DFT results

| Crystal | Symmetry | System | Theory | Remark | Result |
|---|---|---|---|---|---|
| Si(100)-(2×1), with one H on each dimer atom | - | etch step (*Si)2(*SiH)SiH + HF(g) + HF(g) → (*Si)2(*SiH)SiF + HF(g) + H2(g) (HF replacing H, with a second HF as the proton's relay), 1.18 nm² cell | r²SCAN+rVV10 | - | zero-point energy contribution to the activation energy from the adsorbed state -0.11 eV; difference in zero-point vibrational energy between the transition state and the separated reactants 0.01 eV; ZPE correction to ΔE_coads of both molecules before reaction 0.12 eV; zero-point energy correction to the reaction energy, from separated reactants to separated products -0.12 eV |
| hydroxylated α-cristobalite SiO2(101) with 4.9 single silanols per nm² | - | etch step (*CH2)2(*O)SiF + H(g) → (*CH2)(*O)SiHF + *CH2• (H• breaking the Si-C back bond, from the Si side; CH2 in place of two of the site's O neighbours), 1.63 nm² supercell | r²SCAN+rVV10 | - | zero-point energy contribution to the activation energy from the adsorbed state 0.12 eV; difference in zero-point vibrational energy between the transition state and the separated reactants 0.14 eV; zero-point energy contribution to the adsorption energy prior to reaction 0.02 eV; ZPVE correction to ΔE_rxn (product relative to separated reactants) 0.16 eV |
| elementary step C2H5* + * → C2H4* + H* on Ru(10-11) | - | - | harmonic transition-state theory on r²SCAN+rVV10//rev-vdW-DF2 | the same calculation in rev-vdW-DF2 missed its lab check on barriers | decadic logarithm of the forward rate coefficient in s⁻¹ at 200 °C 11.7; decadic logarithm of the forward rate coefficient in s⁻¹ at 300 °C 11.9; decadic logarithm of the forward rate coefficient in s⁻¹ at 400 °C 12.0; log10 of the reverse rate constant in s⁻¹ at 300 °C, per site at unit coverages 6.4 |
| Mo3CoB3 | Cmcm | r²SCAN geometry, a < b < c setting | HSE06 + Boltzmann transport with a constant mean free path | not checked against measurements | [ρ(B) − ρ(0)]/ρ(0) (orbital, B ⊥ J, mean of three axes, Bλ = 100 T nm) 4.2 %; [ρ(B) − ρ(0)]/ρ(0) (orbital, B ⊥ J, mean of three axes, Bλ = 1000 T nm) 89 %; orbital Δρ/ρ (B ∥ I, three-axis average, Bℓ = 100 T nm) 2.1 %; orbital Δρ/ρ (B ∥ I, three-axis average, Bℓ = 1000 T nm) 32 % |
| N(CH3)2* on Mo(321) | - | - | r²SCAN+rVV10//rev-vdW-DF2 | the same calculation in rev-vdW-DF2 missed its lab check | energy of formation from CH4(g), NH3(g) and H2(g) 0.10 eV |
| SiC | P63mc | bismuth substituting for silicon at a double Shockley-type stacking fault on (0001), (6,2) in Zhdanov notation,, 4H, Zhdanov sequence towards the Si face, q = +1 | PBEsol on rescaled r²SCAN geometries (VASP) | not checked against measurements; uncertain by about 0.01 eV from the potential step across the fault | segregation energy (on the site nearest the fault plane, negative if bound, from the bulk's hexagonal site, from the side of the polar fault on which the guest's energy is lower) 0.128 eV; segregation energy (on the lowest site near the fault, negative if bound, from the bulk's hexagonal site, from the side of the polar fault on which the guest's energy is lower) 0.064 eV |
| rutile PtO2 | P42/mnm | r2SCAN structure | r²SCAN + Boltzmann transport with a constant relaxation time | this method missed its lab check on Hall coefficients for a constant mean free path; it has a gap, or nearly one, in some functional, so may be no metal; the lattice has imaginary phonons at 295 K in one or more functionals; a component's sign depends on the scattering that is assumed | initial slope dρ_H/dB of the ordinary Hall resistivity for B ∥ a at 295 K (negative if electron-like) -19.6 ×10⁻¹⁰ m³/C; low-field ordinary Hall coeff. (295 K, B ∥ c, n-type negative) -9.64 ×10⁻¹⁰ m³/C; orientation-averaged normal Hall coefficient at 295 K (low field, negative for n-type conduction) -16.3 ×10⁻¹⁰ m³/C |
| hydroxylated m-ZrO2(-111) surface (4.5 bridging OH/nm²) | - | reaction O-[C4H12NSi]* + Hf(NMe2)4 → O-Hf(NMe2)3* + [C4H12NSi]NMe2* (Hf(NMe2)4 = tetrakis(dimethylamido)hafnium) at a full inhibitor layer of bis(dimethylamino)dimethylsilane (bound by SiMe2(NMe2)2 + H* → SiC4H12N* + C2H7N; 2.3 per nm²), 1.33 nm² surface unit cell, gas-phase pressure of 10 Pa | transition-state theory on rev-vdW-DF2//r²SCAN+rVV10 | not checked against measurements; from a constrained structure, not a true saddle; the reference layer relaxed to a lower form; with estimated vibrations | Arrhenius E_a of the reaction from the adsorbed state at 250 °C 4.09 eV; base-10 logarithm of the unimolecular rate constant from the adsorbed state in s⁻¹ at 250 °C -32.3; log10 of the probability of reaction per gas-surface collision at 250 °C -47.9 |